DFT results

| Crystal | Case | Functional | Remark | Result |
|---|---|---|---|---|
| O_N substitutional at an N dangling-bond site with two Si and one Ga neighbour, near a Si3N4/polar-face GaN interface | Ga-face (0001) GaN/a-Si3N4 interface 1, 1.4 Å into the Si3N4 | TASK | one site in one model; one charge is only metastable; the glass itself may hold the carrier; the defect moves or rebonds away from this site; the carrier is trapped on other atoms nearby; the same calculation in HSE06 missed its lab check | transition level above valence band of GaN (+1/0) 0.37 eV |
| V_O + 2H defect close to the interface of SiO2 on the polar faces of GaN | Ga-face (0001) GaN/a-SiO2 interface 1, 0.7 Å into the SiO2 | hybrid DFT (HSE06) | one site in one model; this method missed its lab check | transition level above valence band of GaN (+2/0) 1.88 eV |
| an N vacancy near the interface of Al2O3 on GaN(0001) | 0.9 Å into the GaN from interface 2, the N face, (000-1), of GaN against Al2O3 | DFT (r2SCAN) | one site in one model; includes a wider rearrangement of the stack; the defect moves or rebonds away from this site; an unsure charge correction; the same calculation in HSE06 missed its lab check | transition level above valence band of GaN (+3/+1) 0.76 eV |
| near-interface V_Ga at HfO2/GaN(0001) | in GaN, 3.5 Å from interface 1 (GaN (0001), Ga face, against HfO2), 4 N neighbours | hybrid DFT (HSE06) | one site in one model; a metastable level; includes a wider rearrangement of the stack; a broken-symmetry spin state; this method missed its lab check | transition level above valence band of GaN (+1/0) 1.83 eV; transition level below conduction band of GaN (+1/0) 1.38 eV; transition level above valence band of amorphous HfO2 (+1/0) 2.91 eV; transition level below conduction band of amorphous HfO2 (+1/0) 2.64 eV |
| V_N–H complex near the Al2SiO5/GaN(0001) interface | 0.8 Å deep in GaN, interface 2, N-face (000-1) GaN/Al2SiO5 | HISS | one site in one model; a metastable level in HSE06; the passivant doesn't stay bonded at the defect; includes a wider rearrangement of the stack; its depth differs with its charge; the same calculation in HSE06 missed its lab check | transition level above valence band of GaN (+2/+1) 3.37 eV |